DFT results

compound  space group  theory  energy of mixing from CdHgTe2 and CdHgSe2 in the P3m1 structure [meV/atom]
CdHgSeTe  Pm, no. 6  MACE-MPA-0 (machine-learned potential)  6.129